DFT results

* rock-salt PbSe in Fm-3m: r²SCAN+rVV10 bulk modulus 54 GPa; vs experiment: bulk modulus = 54.1 GPa (298 K)
* Sr3(CN2)2Te in P-3m1: DFT (r2SCAN) density 3.68 g/cm³, energy above competing phases 69 meV/atom, cohesive energy 5.33 eV/atom